First-principles data

* orthorhombic MgPdGa (010) [Pnma, no. 62], 6.3 Å film: r2SCAN (remark: doubtful) mean density of states in a window of roughly ±0.2 eV centred on EF 0.369 states/eV per atom
* AlSiO3, (10-10) thin film, about 8 Å thick (on the ordered crystal's own axes), with Te for the outermost O: mBEEF VBM depth below vacuum 3.9 eV